First-principles data

formula  case  functional  remark  infrared intensity (per cell, summed over both in-plane directions) [km/mol]
α-cristobalite SiO₂(101) surface with 4.9 single silanol groups per nm²  band of the bend of OH bonded to Si (mixed with the Si-O stretch of OH bonded to Si; motion of the slab's own bonds; the lower in wavenumber of 2 such; one mode per cell) at the reacting site before the step O-SiMe3* + ZrCl4 → O-ZrCl3* + SiMe3Cl (earlier: SiMe3(NMe2) binds at O-H and loses NMe2 as HNMe2), 1.6 nm² cell  DFT-PBEsol  not checked against measurements; rough, from few k-points  44
Si (001) (2×1 phase, H-capped elsewhere)  band of the antisymmetric Ge-H stretch of GeH3 bonded to Ge (2 modes per cell) at the reacting site after the step Ge2H6(g) → Ge2H5* + H* (at the two atoms of one dimer (bare Ge and bare Ge)), 2.4 nm² cell  DFT-PBEsol  not checked against measurements; the product may have lower forms; rough, from few k-points  220